DFT results

We ran GGA-PBEsol on ordered TiSi0.5Ge0.5 in Pmmm, orthorhombic ([001]–[010] shear strain: +1.12%) and found that its mean NN distance is 2.615 Å, its shortest Ti nearest-neighbour distance is 2.615 Å and its distance from Ti to its farthest first-shell neighbor is 2.892 Å.

We ran PET-OMAD-S (machine-learned potential) on Ta2NbCN2 in P3m1, trigonal (remark: without LO-TO splitting) and found that its top zone-centre optical mode is 658 1/cm.